Within HSE12s, Ta2NbW5 (space group I4/mmm) is found to have a D(E) averaged from about 0.2 eV below to about 0.2 eV above E_F of 0.420 states/eV per atom.
Ba₂MnS₃ (space group Pnma) was studied in PBEsol+DMFT (remark: not the ground state), where its long-time d-shell moment in the paramagnet (maximum over sites) equals 4.733 μ_B and its largest instantaneous d-shell magnetic moment equals 4.761 μ_B.